Formula, Space group, Functional, Result
Li2V3Si3O10, C2/c, r2SCAN+U, zz component of the Li electric-field-gradient tensor in its principal axis system 0.137 ×10²¹ V/m²; lithium electric field gradient (EFG) asymmetry parameter 0.89; Li NQCC (absolute value) 0.133 MHz; maximum lithium nuclear quadrupole resonance (NQR) frequency 0.075 MHz
Na2Cr3Te2Se4, C2/m, r2SCAN, zz component of the Se electric-field-gradient tensor in its principal axis system -8.13 ×10²¹ V/m²; selenium electric field gradient (EFG) asymmetry parameter 0.04
Li3BaSr2BiSb2, Amm2, r2SCAN+rVV10, zz component of the Ba electric-field-gradient tensor in its principal axis system 9.64 ×10²¹ V/m²; barium electric field gradient (EFG) asymmetry parameter 0.01; Ba NQCC (absolute value) 55.0 MHz; maximum barium nuclear quadrupole resonance (NQR) frequency 27.5 MHz; zz component of the Sr electric-field-gradient tensor in its principal axis system 5.44 ×10²¹ V/m²; strontium electric field gradient (EFG) asymmetry parameter 0.04
NbNiB, C2/m, r2SCAN, zz component of the Nb electric-field-gradient tensor in its principal axis system 3.74 ×10²¹ V/m²; niobium electric field gradient (EFG) asymmetry parameter 0.81; Nb NQCC (absolute value) 29.0 MHz; maximum niobium nuclear quadrupole resonance (NQR) frequency 4.56 MHz; zz component of the Ni electric-field-gradient tensor in its principal axis system -0.35 ×10²¹ V/m²; nickel electric field gradient (EFG) asymmetry parameter 0.94
Zr2Zn3Al, Pmm2, r2SCAN, zz component of the Al electric-field-gradient tensor in its principal axis system 2.25 ×10²¹ V/m²; aluminum electric field gradient (EFG) asymmetry parameter 0.11; Al NQCC (absolute value) 7.98 MHz; maximum aluminum nuclear quadrupole resonance (NQR) frequency 2.39 MHz
Hf3SnN2, P63/mmc, r2SCAN, zz component of the Sn electric-field-gradient tensor in its principal axis system -25.4 ×10²¹ V/m²; tin electric field gradient (EFG) asymmetry parameter 0.00; zz component of the N electric-field-gradient tensor in its principal axis system -0.39 ×10²¹ V/m²; nitrogen electric field gradient (EFG) asymmetry parameter 0.00; N NQCC (absolute value) 0.191 MHz; maximum nitrogen nuclear quadrupole resonance (NQR) frequency 0.144 MHz
Bi3Sb2Te2, C2/m, r2SCAN+rVV10, zz component of the Sb electric-field-gradient tensor in its principal axis system 12.7 ×10²¹ V/m²; antimony electric field gradient (EFG) asymmetry parameter 0.38; Sb NQCC (absolute value) 167 MHz; maximum antimony nuclear quadrupole resonance (NQR) frequency 48.8 MHz; zz component of the Te electric-field-gradient tensor in its principal axis system 18.8 ×10²¹ V/m²; tellurium electric field gradient (EFG) asymmetry parameter 0.26
Sc2PdZn, P4/mmm, r2SCAN, zz component of the Sc electric-field-gradient tensor in its principal axis system 1.01 ×10²¹ V/m²; scandium electric field gradient (EFG) asymmetry parameter 0.32; Sc NQCC (absolute value) 5.36 MHz; maximum scandium nuclear quadrupole resonance (NQR) frequency 1.14 MHz; zz component of the Pd electric-field-gradient tensor in its principal axis system 3.31 ×10²¹ V/m²; palladium electric field gradient (EFG) asymmetry parameter 0.00